Simulation summary

Compound	Symmetry	Method	Result
La5PdSe8	I-4	r2SCAN+rVV10	E(VB) − E(VB−1) in the spin channel of the valence-band maximum 0.10 eV
SrPbMnCl6	P-31c	r2SCAN+U+rVV10	E(VB) − E(VB−1) in the spin channel of the valence-band maximum 0.23 eV
EuLiPS4	I41/acd	r2SCAN	E(VB) − E(VB−1) in the spin channel of the valence-band maximum 0.00 eV; energy separation between the spin-up and spin-down valence-band maxima 2.67 eV
CoCsNpS3	Cmcm	r2SCAN+rVV10	E(VB) − E(VB−1) in the spin channel of the valence-band maximum 0.21 eV
Br8Cu2KV	P-1	r2SCAN+rVV10	E(VB) − E(VB−1) in the spin channel of the valence-band maximum 0.12 eV
Rb3NpSe4	P2/c	r2SCAN+rVV10	E(VB) − E(VB−1) in the spin channel of the valence-band maximum 0.02 eV
Br2Cl2MnTl2	C2/m	r2SCAN+U+rVV10	E(VB) − E(VB−1) in the spin channel of the valence-band maximum 0.26 eV
O45S8Ta8	R-3	r2SCAN	E(VB) − E(VB−1) in the spin channel of the valence-band maximum 2.62 eV; energy separation between the spin-up and spin-down valence-band maxima 1.35 eV
ordered Cs1.5K0.5CoCl4	P-3m1	r2SCAN+U+rVV10	E(VB) − E(VB−1) in the spin channel of the valence-band maximum 0.00 eV
MnO6Sc2Sn	R3	r2SCAN+U	E(VB) − E(VB−1) in the spin channel of the valence-band maximum 0.05 eV
Pb2AcFeO6	R3	r2SCAN+U	E(VB) − E(VB−1) in the spin channel of the valence-band maximum 0.07 eV
Al2MnS3Se	P1	r2SCAN	E(VB) − E(VB−1) in the spin channel of the valence-band maximum 0.17 eV